Computed values

DFT (r2SCAN) predicts that Ba2Rh3IrGe4 [P-4m2, no. 115] has a mean interband ε2 from 800 to 2500 nm of 21. DFT (r2SCAN) predicts that PbPu(AsO4)2 [C2/m] has an energy above hull of 46 meV/atom, a cohesive energy of 4.77 eV/atom, a density of 6.28 g/cm³ and a formation energy with spin-orbit coupling of -1.877 eV/atom. DFT (r2SCAN) gives Mg14AlSb [P-6m2, no. 187] a states at the Fermi level per eV per atom of its element (Al 3p) of 0.51, a states at the Fermi level per eV per atom of its element (Sb 5s) of 0.014 and a states at the Fermi level per eV per atom of its element (Sb 5p) of 0.26. r2SCAN+rVV10 gives Ba8Bi4H2O [I4/mmm, no. 139] an electron effective mass of 0.27 electron masses. DFT (r2SCAN) gives Co2RhGa4 [I4/mmm, no. 139] a magnetic moment of 0.00 μB per atom. DFT (r2SCAN) predicts that VMnCoIr [Pmmm] has a shear modulus of 105 GPa, a Young's modulus of 272 GPa, a Poisson ratio of 0.29, a density of 11.3 g/cm³, a hydrostatic bulk modulus of 218 GPa and a universal anisotropy index of 1.0. DFT (r2SCAN) gives NdOF [Pnma] (remark: 4f levels left out) a calculated least direct gap of 5.59 eV. DFT (r2SCAN) predicts that the 193Ir Mössbauer parameters of YIrP [P213, no. 198] has an isomer shift against Ir metal (Ir) of 0.70 mm/s. DFT (r2SCAN) gives Mn2Ir [Pnma, no. 62] a largest spin moment within a sphere of 3.68 μB and a best other order less best altermagnet of -72 meV per magnetic atom. r2SCAN+rVV10 predicts that Y8CAs3Se3 [R-3m, no. 166] has a states at the Fermi level per eV per atom of its element (Y 4d) of 0.76, a states at the Fermi level per eV per atom of its element (C 2p) of 0.042, a states at the Fermi level per eV per atom of its element (As 4s) of 0.003, a states at the Fermi level per eV per atom of its element (As 4p) of 0.092 and a states at the Fermi level per eV per atom of its element (Se 4p) of 0.077. DFT (r2SCAN) gives Ba3SrCa2W2O12 [P1, no. 1] a nearest neighbours (W–O) of 1.92 Å, a nearest neighbours (Ca–O) of 2.28 Å, a nearest neighbours (Sr–O) of 2.58 Å and a nearest neighbours (Ba–O) of 2.68 Å. DFT (r2SCAN) predicts that Li3Cr2PaSe6 [C2/m] has a states at the Fermi level per eV per atom of its element (Cr 3d) of 0.66, a states at the Fermi level per eV per atom of its element (Pa 6d) of 0.064, a states at the Fermi level per eV per atom of its element (Pa 5f) of 0.97 and a states at the Fermi level per eV per atom of its element (Se 4p) of 0.12.